Computed values

Compound  Space group  Case  Method  Remark  Result
diamond-cubic carbon  -  palladium diffusing interstitially, neutral  HSE06 hybrid DFT  -  migration barrier (in all three dimensions) 3.88 eV
moganite (SiO2)  C2/c  C on O's site, site 8f at 0.21 0.43 0.69  r2SCAN with HSE06 band edges  further charges may be stable  transition level above valence band (-1/-2) 5.29 eV; transition level below conduction band (-1/-2) 2.49 eV
BaAu$_{2}$SnS$_{4}$  C222$_{1}$, no. 20  potassium-for-barium substitution, growth conditions giving the lowest defect formation energy  r2SCAN+rVV10 with HSE06 band edges  -  formation energy with Fermi level in mid gap -0.18 eV
zirconium disulfide  R-3m, no. 166  -  HSE06 hybrid DFT  -  calculated layer band gap 2.02 eV